We ran GGA-PBE on MoZn3 (Pm-3m, cubic) and found that its average volume per atom is 14.4 Å^3/atom.

We ran r²SCAN on ThGeO4 (I41/a) (-0.75% biaxial strain in the (001) plane) (remark: doubtful) and found that its reciprocal of the direction-averaged inverse hole effective mass is 1.625 m0.

When BaCrSb2 (I4/mmm, tetragonal) (at 6 GPa) is calculated with LAK, the density of states within about 0.2 eV of the Fermi energy is 0.594 states/eV per atom and the maximum site-projected spin moment is 3.592 μB.

When LaBa2TaO6 (C2/m, monoclinic) (lattice fixed to that of LaPb2TaO6) is calculated with GGA-PBEsol, the theoretical bandgap energy is 3.42 eV.